Computed values

Formula; Symmetry; System; Theory; Remark; E_f [eV per atom]; expt.
SiSnTaZr; P3m1, no. 156; -; r2SCAN meta-GGA; -; -0.3; -
ordered PbS0.5Te0.5; Cmmm, no. 65; -; PET-OMat-S (machine-learned potential); -; -0.5; -
Pb4SnSe2Te3; Imm2; -; LAK; -; -0.5; -
FeSbO4; I41md; spins ferromagnetic; DFT-LDA; doubtful: it includes the strain energy of another functional's geometry; -1.6; -
HfGeO4; I41/amd; -; MACE-MPA-0 (machine-learned potential); -; -2.8; -
ordered MgTe0.2Se0.8; Immm, no. 71; -; HSE06 hybrid DFT; -; -1.3; -
Na2O; Pnma, no. 62; -; AM05; doubtful: it includes the strain energy of another functional's geometry; -1.2; Na2O (Fm-3m): formation enthalpy = -414.22 kJ/mol (298.15 K)
AsGaIn5P5; P3m1, no. 156; -; r2SCAN meta-GGA; -; -0.4; -
Br4Cs2I2S; I4/mmm, no. 139; -; SCAN; -; -1.0; -
Sc3InGa2Al4As10; C2; -; r2SCAN meta-GGA; -; -0.7; -
Nb2Si2CGe3; Cmm2; -; PET-MAD-S 1.6 (machine-learned potential); -; 0.3; -
AlAuMg2Te4; I-42m, no. 121; -; MACE-MPA-0 (machine-learned potential); -; -0.6; -
KTe3; C2/m, no. 12; -; HSE06 hybrid DFT; doubtful: it includes the strain energy of another functional's geometry; -0.4; -
Ge3NiPd3Ti2; Amm2, no. 38; -; rev-vdW-DF2; doubtful: it includes the strain energy of another functional's geometry; -0.5; -
CCo2In2Y2; C2/m, no. 12; -; PET-OMat-S (machine-learned potential); -; -0.3; -
GdKTe4; P4/nbm, no. 125; -; DFT (PBEsol); -; -0.9; -
Fe2RuV; P4/mmm, no. 123; -; DFT-LDA; doubtful; -0.1; -
BPRu2Y; Cmcm, no. 63; -; r2SCAN meta-GGA; -; -0.8; -
Al3Ga3InSb7; R3m, no. 160; -; vdW-DF2; doubtful: it includes the strain energy of another functional's geometry; -0.2; -
BePb4S4Te; I4/m, no. 87; -; HSE06 hybrid DFT; doubtful: it includes the strain energy of another functional's geometry; -0.4; -
ordered MnAl0.5In0.5; P4/mmm, no. 123; -; DFT-LDA; -; 0.1; -
Co3CrSc2; R-3m, no. 166; -; AM05; -; -0.3; -
Ti5Pt3; P4/mmm; -; MACE-MPA-0 (machine-learned potential); doubtful: it relaxed to a cell whose proportions differ from the given one's by over 8%; -0.7; -
AlGaNi4Ti2; P4/mmm, no. 123; -; r2SCAN meta-GGA; -; -0.5; -